quartz (SiO2) in P3_221, boron–fluorine complex (B_Si–F_i), charge -1, spin 1/2, about C1 symmetry, nucleus: B with 3 O at 1.36 to 1.37 Å, part of the defect, 3.24 Å from the atom with the most spin
functional: r2SCAN on HSE06 geometries
remark: in a test radical the isotropic part was over 25% off the all-electron value
isotropic component of the boron-11 hyperfine interaction: -0.12 MHz
A_dip(¹¹B) (A∥ = A_iso + 2A_dip): 0.51 MHz

diamond cubic Si in Fd-3m, interstitial H, net spin 1 μB at charge 0 and 0 μB at charge -1, in a metastable form at charge 0
functional: r2SCAN
remark: one charge is never the lowest (negative U); such values missed their lab check
luminescence band width at 0 K for capture of an electron by the defect with charge 0: 0.14 eV
luminescence band width at 0 K for capture of a hole by the defect with charge -1: 0.11 eV

gas-phase dissociative ionization e⁻ + Ta(SiMe3)F4 → Ta(SiMe3)F3 + F⁺ + 2 e⁻
functional: PBE0-D3(BJ)//ωB97X-D3(BJ)
remark: not checked against measurements
thermochemical onset at 0 K: 23.41 eV

Ti(CH2)(CH3)* → Ti(CH3)* + CH2* on N/Ti-terminated TiN(100)
functional: harmonic transition-state theory on optB88-vdW//rev-vdW-DF2
remark: the same calculation in rev-vdW-DF2 missed its lab check on barriers
log10 of the rate constant of the forward reaction in s⁻¹ at 200 °C: -9.3
log10 of the rate constant of the forward reaction in s⁻¹ at 300 °C: -5.4
log10 of the rate constant of the forward reaction in s⁻¹ at 400 °C: -2.7
common logarithm of the rate constant of the back reaction in s⁻¹ per site, at 300 °C and unit coverages: 11.9

CH3C(O)CHC(CH2)O ligand transfer from adsorbed Rh(CH3C(O)CHC(CH2)O)(acac) to the Rh(111) surface leaving adsorbed Rh(acac), acac: acetylacetonate
functional: rev-vdW-DF2
remark: this method missed its lab check; DFT didn't follow the whole path
activation energy (E_a) relative to the adsorbed reactant state: 1.29 eV

the reaction CH2NH* → CH2N* + H* on Ru(10-15)
functional: RPBE//rev-vdW-DF2
activation energy (E_a) relative to the adsorbed reactant state: 1.26 eV
saddle-point energy with respect to the gaseous reactant: -0.37 eV

hydroxylated bixbyite In2O3(111), with 3.4 bridging OH per nm², reaction O-H* + O-GaMe2* → (O)2GaMe* + CH4 (later ligand exchange; following O-H* + GaMe3 → O-GaMe2* + CH4; the grafted Ga is bonded to one O and one OH of the surface), 1.78 nm² cell
functional: r2SCAN+rVV10
ZPE correction to E_a: -0.12 eV

indium zinc oxide (amorphous, 1 In per 5 Zn), Zn atom (bonded to 5 O; 3.48 Å from the defect) at an O vacancy (charge +2; the missing O was bonded to 2 In and 2 Zn; nearest metals In at 1.8 Å, Zn at 2.2 Å, Zn at 2.5 Å, In at 2.9 Å and Zn at 3.2 Å)
functional: r2SCAN
remark: such values missed their lab check; a learned potential made the glass
⁶⁷Zn quadrupole coupling constant (C_Q): -21.5 MHz
asymmetry parameter of the nuclear quadrupole interaction: 0.24

amorphous InGaZnO4, O atom (bonded to 1 In, 1 Ga and 1 Zn; 3.12 Å from the defect) at interstitial H (charge -1; as a hydroxyl; nearest metals Zn at 2.4 Å, Zn at 2.5 Å, Ga at 2.5 Å, Ga at 2.5 Å and In at 2.8 Å)
functional: r2SCAN
remark: such values missed their lab check; a learned potential made the glass; metals trap two of the electrons, and in HSE06 such forms are almost never as stable as charge +1
¹⁷O quadrupole coupling C_Q (eQV_zz/h): 5.31 MHz
asymmetry parameter of the nuclear quadrupole interaction: 0.34

hydroxylated monoclinic HfO2(-111), with 2.3 terminal OH and 2.3 bridging OH per nm², C atom (in C3H7Cl2Si; bonded to 3 H and C) of the adsorbed product of the step O-H* + Si(nPr)Cl3 → O-Si(nPr)Cl2* + HCl, coverage 0.76 per nm²
functional: HSE06 ΔSCF on r2SCAN+rVV10 geometries
remark: not checked against measurements; the product may have lower forms
core-level C 1s binding-energy shift (relative to C bonded to 3 H and C in gaseous Si(nPr)Cl3): -1.33 eV

Si2N2O in Cmc2_1, carbon–vacancy complex (C_N–V_O), charge 0, C1 symmetry, atom: the defect's C, with 3 Si as neighbours
functional: HSE06 at r2SCAN's lattice
largest wavenumber from the one-atom partial Hessian (rest of the lattice frozen): 882 1/cm

an isolated pair of neutral Na and Fe atoms, lowest electronic state found, relative to the separate atoms
functional: scalar-relativistic MP2
remark: not checked against measurements
pair interaction energy at an interatomic distance of 1 Å: 51.71 eV
pair interaction energy at an interatomic distance of 1.1 Å: 32.89 eV
pair interaction energy at an interatomic distance of 1.2 Å: 21.13 eV
pair interaction energy at an interatomic distance of 1.3 Å: 14.10 eV
pair interaction energy at an interatomic distance of 1.4 Å: 9.213 eV
pair interaction energy at an interatomic distance of 1.5 Å: 6.065 eV

amorphous mixed oxide of indium, gallium and zinc in the atomic proportions 4:1:1, O atom (bonded to 4 In; 2.96 Å from the defect) at an O vacancy holding one H (charge +1; as H on metal; the missing O was bonded to 3 In and 1 Zn; nearest metals Zn at 1.9 Å, In at 2.1 Å, In at 2.2 Å, In at 2.4 Å and In at 3.6 Å)
functional: r2SCAN
remark: such values missed their lab check; a learned potential made the glass
¹⁷O quadrupole coupling C_Q (eQV_zz/h): 1.88 MHz
asymmetry parameter of the nuclear quadrupole interaction: 0.41

AlN in P63mc, In on Al's site at the threading mixed (a+c) dislocation, Burgers vector 1/3⟨11-23⟩, line along [0001], glide plane (1-100), lowest core structure found, one defect per 10.0 Å of line
functional: r2SCAN
remark: this method missed its lab check in Si; may not be converged with the cell's size
defect–dislocation binding energy at E_F = E_V + 0.9 eV, positive for attraction: 1.53 eV
defect–dislocation binding energy at E_F = E_V + 3.58 eV, positive for attraction: 2.62 eV

aqueous cleavage of the Ti-N bond of Ti(OH)3-NHTi(OH)3 (a cluster model of the oxidised surface of a nitride of Ti) by water (helped by NH3), 3 extra explicit H2O, [etchant] = 1 M, hydrolysis pathway
functional: PBE0-D3(BJ)/SMD//B3LYP-D4
remark: this method missed its lab check; the metal has fewer neighbors than in many solids, so may react far more easily than its film; the metal may hold too few waters; ωB97M-V's barriers on metals are below measured ones; forms with a further bridge, which can be much lower, were left out
overall free-energy barrier ΔG‡ (25 °C, largest climb from the reactants or any earlier minimum): 28.6 kJ/mol
common logarithm of the transition-state theory (TST) rate per bond per second in 1 molar etchant at 25 °C: 7.8

hydroxylated (-111) surface of monoclinic ZrO2, with 4.5 bridging OH groups per nm², reaction [C4H8O]H* + Ru(EtCp)2 → [C4H8O]Ru(EtCp)* + EtCpH (Ru(EtCp)2 = bis(ethylcyclopentadienyl)ruthenium) at a full inhibitor layer of butanal (bound by butanal + H* → C4H9O*; 3.0 per nm²), less one molecule per cell,, 1.33 nm² of surface per supercell
functional: r2SCAN+rVV10
remark: not checked against measurements; the separated products may be too high
overall energy change of reaction from isolated reactants to isolated products: 1.82 eV

YIrSn in Pnma, r2SCAN structure, axes b < a < c
functional: LAK
⟨v_F⟩: 5.58 ×10⁵ m/s

Ag in Fm-3m, lead on the silver sublattice at the γ_us configuration for (111) slip by 1/6[11-2]
functional: RPBE on r2SCAN geometries
remark: not checked against measurements
segregation energy at the site closest to the fault plane (negative = bound): -0.065 eV

neutral Se atom interacting with a neutral Te atom in vacuum, lowest electronic state found, classical scattering, repulsive part of the potential, vs. center-of-mass energy
functional: scalar-relativistic r2SCAN
remark: not checked against measurements
momentum-transfer cross section at 100 eV: 5.03 Å²
momentum-transfer cross section at 300 eV: 3.15 Å²
momentum-transfer cross section at 1000 eV: 1.75 Å²
momentum-transfer cross section at 3000 eV: 0.914 Å²

zincite (ZnO), interstitial hydrogen atom (H_i), defect charge of +1
functional: PBEsol
remark: its small supercell probably lowers the symmetry; rough, as an atom is too loosely held to be harmonic
radial force constant of the shortest H–O pair: 43.0 eV/Å²
radial force constant of the shortest H–Zn pair: 0.6 eV/Å²
k_stretch(H–Zn) for the 2nd–4th closest Zn atoms to H: 1.0 eV/Å²

uncovered Pt(111) substrate, one impact of a neutral 6.8 eV Xe atom, target at 0 K, bombarded at 30° to the normal, line of incidence 1.34 and 1.09 Å from two Pt atoms in the top surface plane
functional: r2SCAN molecular dynamics
remark: one trajectory, not a mean
maximum penetration depth of Xe below the topmost surface atom (negative if above it): -1.90 Å
nearest approach of the impinging particle to any platinum atom: 2.13 Å
largest kinetic energy acquired by a recoiling Pt atom of the target: 1.94 eV

amorphous mixed oxide of indium, gallium and zinc in the atomic proportions 1:1:4, O atom (bonded to 2 In and 1 Ga; 3.20 Å from the defect) at an O vacancy (charge 0; the missing O was bonded to 2 In and 2 Zn; nearest metals In at 1.8 Å, In at 2.2 Å, Zn at 2.4 Å, Zn at 3.0 Å and Zn at 3.4 Å)
functional: r2SCAN
remark: such values missed their lab check; a learned potential made the glass; it may ionize in a larger cell
¹⁷O quadrupole coupling C_Q (eQV_zz/h): 4.56 MHz
asymmetry parameter of the nuclear quadrupole interaction: 0.37

m-Hf0.5Zr0.5O2 (110) slab in vacuum (P21/c, 8 cation layers), alternating planes of hafnium and zirconium, uptake of 2 H2O per 38 Å² cell on each face
functional: r2SCAN+rVV10
remark: not checked against measurements
surface relaxation of the metal-layer spacing d_1,2 compared with the bulk crystal (first layer outermost, mean of both surfaces): -6.3 %
surface relaxation of the metal-layer spacing d_2,3 compared with the bulk crystal (first layer outermost, mean of both surfaces): 2.5 %
surface relaxation of the metal-layer spacing d_3,4 compared with the bulk crystal (first layer outermost, mean of both surfaces): -1.7 %
surface relaxation of the metal-layer spacing d_4,5 compared with the bulk crystal (first layer outermost, mean of both surfaces): 1.0 %

Cu in Fm-3m, interstitial H paired with Ag substituting for Cu, cell with 108 lattice sites, defect–defect distance 4.00 Å, 1 bridging host atom, H 6-fold coordinated to Cu
functional: r2SCAN
relaxation volume change ΔV_rel on pairing: -0.1 Å3
largest shift in position of any host atom: 0.07 Å
Ag Bader charge: -0.17 e
nearest Ag–Cu separation: 2.57 Å
displacement of Ag from the ideal lattice site: 0.01 Å
H Bader charge: -0.28 e